Task: estimate the RPBE-D3//r2SCAN+rVV10 result for Si(100)-(2×1) with one H on each dimer atom and adsorbed SOCl₂ (coverage 0.85 per nm², reacted: split into SOCl (on Si) and Cl (on Si), 1 S-Cl bond opened) (remark: not checked against measurements; other products may be lower).
Answer: reactive adsorption energy from the gas (negative if exothermic) -1.54 eV